Crystal  Symmetry  Theory  Remark  Result
KSe8 (potassium selenide)  I-4m2  rev-vdW-DF2  doubtful: it relaxed to a cell whose proportions differ from the given one's by over 8%  heat of formation -0.07 eV/atom
SrAgCuSi2 (strontium silver copper silicide)  I-4m2  DFT (PBEsol)  -  B0 89 GPa